Computed values

When the point defect Tc_Si in diamond cubic Si in Fd-3m, cubic (lowest formation energy configuration for each q) is calculated with DFT-HSE06, the elastic dipole P at charge -1, Fermi level at the valence band maximum, with Pij = P δij (positive for expansion of the host) is -0.2 eV.